Computed values

interstitial F in a stack of monoclinic ZrO2(010) between TiN(001) electrodes with 5.5 more O per nm², 2.4 Å inside the electrode from interface 1, 9.2×10¹³ per cm² by LAK (remark: one site in one model; the defect moves or rebonds away from this site; not checked against measurements) => E^f at EF of the metal electrode, vs. F2 molecules 0.00 eV
Ga2O3 (amorphous), O atom (bonded to 3 Ga; 3.37 Å from the defect) at interstitial H (charge -1; as a hydroxyl; nearest metals Ga at 2.5 Å, Ga at 2.5 Å, Ga at 2.8 Å, Ga at 2.9 Å and Ga at 3.1 Å) by HSE06 on r2SCAN geometries (remark: such values missed their lab check; a learned potential made the glass; metals trap two of the electrons) => C_Q (e²qQ/h) of ¹⁷O 4.98 MHz
orthorhombic antipolar ZrO2 (space group No. 61, Pbca) containing zinc on 3.12% of its cation sites and charge-balancing oxygen vacancies on 1.56% of its O sites, polar-phase (111) in-plane lattice, ε∥ = -2%, this phase in its lowest-energy epitaxial orientation, single quasirandom Zr31ZnO63 supercell by DFT (PBEsol) (remark: not checked against measurements) => relative energy with respect to the ferroelectric Pca2_1 film -14.5 meV per formula unit
SiH3 adsorbed on Ru/Si-terminated CsCl-type RuSi(110) precovered with 6.2 CO per nm², 0.97 nm² cell by rev-vdW-DF2 => shortest Si-Ru distance (adsorbate Si, surface Ru) 2.41 Å, shortest H-Ru distance (adsorbate H, surface Ru) 1.79 Å, longest intra-adsorbate Si-H bond length 1.66 Å
diamond (carbon), substitutional Rh dopant, charge -1, atom: C with 3 C at 1.43 to 1.51 Å and 1 Rh at 1.83 Å, 1.8 Å from the defect by HSE06 ΔSCF on r2SCAN geometries (remark: such values missed their lab check; the ground state's spin is unsure; one k-point can split like atoms by about 0.3 eV) => ΔBE(C 1s) vs. defect-free bulk -3.55 eV
a-In–Ga–Zn–O with cation ratio In:Ga:Zn = 1:2:1, Ga atom (neighbours O at 1.82, 1.82, 1.85 and 1.86 Å; nearest metal Zn at 2.89 Å), non-defective cell, melt-quench realization 8 by HSE06 ΔSCF on r2SCAN geometries (remark: not checked against measurements; a learned potential made the glass) => Ga 2p core-level binding energy shift relative to the Ga average in the defect-free film -0.23 eV
free-standing (-111) slab of monoclinic (P21/c) HfO2 with 6 cation layers, with 2 H2O taken up on each face, doped with 1 La for Hf and 1 interstitial H per 44 Å² cell, dopants in the second cation layer by r2SCAN+rVV10 (remark: not checked against measurements) => average effective coordination number (ECN) of lanthanum atoms 6.8, mean distance from La to its bonded neighbours 2.345 Å, mean net atomic charge of La from Bader analysis 2.15 e, distance between the closest pair of La and H atoms 3.21 Å, avg. bond-vector change (far from dopants) 0.01 Å
amorphous phase of GeSe2, reaction Se-Se + HCl → Se-Cl + H-Se of one molecule with one Se-Se bond, at one 2.34 Å bond picked for a low transition state and for a low product, with the attacked Se bonded to 1 Se and 1 Ge, and the leaving Se to 1 Se and 1 Ge at an angle of 101° to the bond by r2SCAN+rVV10 (remark: this method missed its lab check on reaction energies; a learned potential made the glass; the attacked bond doesn't fully break; counted from a lower form of the glass) => ΔGr (T = 25 °C, pi = 1 bar for every gas) 0.61 eV, ΔGr (T = 400 °C, pi = 1 bar for every gas) 1.13 eV, ΔGr (T = 900 °C, pi = 1 bar for every gas) 1.78 eV
polar orthorhombic HfO2 (space group 29) with cation-site Y at 6.25% and compensating O vacancies on 1.56% of the O sublattice, (111) film, -3% biaxial strain, Hf30Y2O63 SQS cell, homogeneous polarization switching via the tetragonal phase by DFT (PBEsol) (remark: not checked against measurements) => polarization switching barrier 37.1 meV per formula unit, energy of the polarization-reversed state with respect to the starting state, for a fixed dopant arrangement 18.7 meV per formula unit, c-axis spontaneous polarization, half the polarization change on switching 52.8 μC cm⁻²
the reaction AlH3(N(CH3)3)* → AlH3* + N(CH3)3* on Ru(0001) precovered with 9.8 O per nm², 1.02 nm² cell by rev-vdW-DF2 (remark: the barrier may be too high, as the path starts above the reactants' lowest state) => Al-N bond length in the transition state (breaking bond) 3.16 Å, TS imaginary mode frequency with a frozen slab (absolute value) 93 cm^-1, net charge on the adsorbate at the saddle point (Bader partitioning) 0.74 e, ΔZPE‡ (forward) -0.07 eV
gaseous MoSCl2, name: dichlorosulfidomolybdenum by binary-encounter-Bethe (BEB) theory on G0W0 levels//ωB97X-D3(BJ) (remark: not checked against measurements) => electron-impact ionization rate constant (Maxwellian EEDF, Te = 2 eV) 4.3e-16 m³/s, electron-impact ionization rate constant (Maxwellian EEDF, Te = 3 eV) 3.7e-15 m³/s, electron-impact ionization rate constant (Maxwellian EEDF, Te = 5 eV) 2.4e-14 m³/s, electron-impact ionization rate constant (Maxwellian EEDF, Te = 10 eV) 1.2e-13 m³/s
SiO2(101) surface (α-cristobalite) bearing 4.9 OH/nm² as single silanols, reaction O-H* + Ni(iPr-amd)2 → O-Ni(iPr-amd)* + HiPr-amd (first ligand exchange; iPr-amd = N,N'-diisopropylacetamidinato), 1.63 nm² simulation cell by HSE06-D3(BJ)//r2SCAN+rVV10 (remark: not checked against measurements) => E_ads before reaction (negative = bound) -1.37 eV, overall reaction energy, from separated reactants to separated products -0.46 eV, reaction energy from separated reactants to separated products, best site found -0.71 eV
interstitial H in amorphous InGaZnO4 (cooled at 3 K/ps), 168-atom sample no. 2, Fermi level at the conduction band minimum, against ½H2 by HSE06 (relaxed in HSE06) (remark: a learned potential made the glass; the activation energy is too high, to judge by measurements) => formation plus migration energy for long-range diffusion, from the lowest-energy site, charge state +1 0.39 eV
polar orthorhombic ZrO2 (space group 29) with cation-site Pr at 12.5% and compensating O vacancies on 3.12% of the O sublattice, zero stress, single Zr28Pr4O62 SQS, single domain, axis 1 ∥ long axis, axis 3 ∥ P (fluorite reference) by DFT (PBEsol) (remark: not checked against measurements; the polar phase is strongly distorted) => second-order elastic constant C11 297 GPa, second-order elastic constant C22 374 GPa, second-order elastic constant C33 359 GPa, second-order elastic constant C23 133 GPa, second-order elastic constant C13 95 GPa, second-order elastic constant C12 120 GPa
an extra Ni atom in amorphous ZrSiO4, mean over cells' lowest sites by DFT (r2SCAN) (remark: not checked against measurements; a learned potential made the glass; charge or spin leaves the guest in some cells; an electronic state is unsure; inside a band) => charge-state transition level (3+/2+) referenced to the VBM -0.04 eV
Cu(acac) + Si2H6 → Cu(SiH3)2(acac) (oxidative addition, gas phase), acac: acetylacetonate by PBE0-D3(BJ)//ωB97X-D3(BJ) (remark: the same calculation in ωB97M-V missed its lab check on transition metals' reaction enthalpies; the bond is only partly broken in the product) => molar reaction enthalpy ΔrH at T = 298 K -89.8 kJ/mol
4H-carborundum, N-on-C substitution adjacent to H in an interstitial position, ground-state structure at each charge state q by DD-r2SCAN (remark: the pair may not be bound; not checked against measurements) => algebraically smallest eigenvalue of Pij, the elastic dipole tensor, in the +2 charge state with EF at the valence-band edge (positive if the crystal expands) -5.8 eV, elastic dipole P_mid (intermediate eigenvalue, positive for outward expansion of the crystal), charge +2, EF = VBM -0.7 eV, maximum eigenvalue of the elastic dipole tensor Pij for q = +2 and EF = E_VBM (positive = expansive) 5.8 eV
ferroelectric orthorhombic hafnium(IV) oxide, Sc-on-Hf substitution, spin state with total moment 1 μB for defect charge 0 and 0 μB for defect charge -1 by DD-r2SCAN (remark: the same atoms are lower as another defect) => configuration-coordinate difference ΔQ between the q = 0 and q = -1 equilibrium geometries 3.10 amu^½ Å, largest single-atom relaxation between charge states 0 and -1 0.17 Å
amorphous In-Ga-Zn oxide (In:Ga:Zn = 3:2:1), O atom (bonded to 3 In and 1 Ga; 3.89 Å from the defect) at an O vacancy holding one H (charge -1; as H on metal; the missing O was bonded to 1 In, 1 Ga and 1 Zn; nearest metals In at 1.9 Å, Ga at 2.0 Å, Zn at 2.4 Å, In at 2.5 Å and Ga at 3.0 Å) by LAK on r2SCAN geometries (remark: such values missed their lab check; a learned potential made the glass; it may ionize in a larger cell; metals trap two of the electrons, and in HSE06 such forms are almost never as stable as charge +1; includes a lasting rearrangement of the glass) => C_Q (e²qQ/h) of ¹⁷O -1.94 MHz
tetragonal copper dialuminide (space group I4/mcm, no. 140), freestanding 0.75-nm-thick (101)-oriented thin film, slab of 12 atomic layers cleaved to leave Al 0.34 Å above the underlying Cu plane on each face, upper face carrying an ordered array of 4.3 Cl adatoms per nm² by DFT (r2SCAN) => DOS at EF per conductor atom 0.467 states/(eV atom)
Ge4Se3S (space group P-1), P on Se's site, an ordered alloy, on the 2i site with 3 Ge neighbours at a mean 2.56 Å, in the growth that favours it most, with chemical potentials relative to the elements of -0.09 eV for P and -0.48 eV for Se by r2SCAN+rVV10 with HSE06 band edges + a hydrogenic model with r2SCAN's band mass (remark: not checked against measurements) => defect formation energy of the 0 charge state for EF at the valence band edge 1.11 eV
bare Si0.5Ge0.5(100) slab with surface dimers buckled in a p(2 × 2) pattern, W atom (in F5W; bonded to 5 F, and to 2 Ge of the surface) of reacted WF6 (split into F5W (on Ge and Si) and F (on Si)), surface coverage 0.82 nm⁻² by HSE06 ΔSCF on r2SCAN+rVV10 geometries (remark: not checked against measurements; one random arrangement of the alloy; other products may be lower; less sure, as electrons probably drifted into a level that the hole pulls down; less sure for a transition metal in a compound) => ΔEB(W 4f7/2) relative to W bound to 6 F in WF6(g) -6.55 eV
zinc blende gallium monoarsenide (space group F-43m, no. 216), Ir-on-Ga substitution, spin state with total moment 0 μB for defect charge +2 and 1 μB for defect charge +1 by HISS (remark: such barriers missed their lab check, and real ones can be far lower) => hole capture barrier Eb (classical, CCD, initial charge state q = +1) 0.00 eV, Marcus barrier for hole capture in charge state +1 0.00 eV
amorphous In-Ga-Zn oxide (In:Ga:Zn = 2:3:1), O atom (of a hydroxyl; neighbours Ga at 1.88 Å (which has 4 O), In at 2.15 Å (6 O); H at 0.975 Å; 0.98 Å from the defect) at interstitial H (charge +1; as a hydroxyl; nearest metals Ga at 2.4 Å, Ga at 2.6 Å, In at 2.7 Å, Ga at 2.8 Å and Ga at 3.0 Å) by r2SCAN ΔSCF (remark: a learned potential made the glass; without the cell's charged background, about 0.2 eV higher per unit of positive charge) => O 1s core-level binding energy shift relative to the O average in the defect-free film 1.72 eV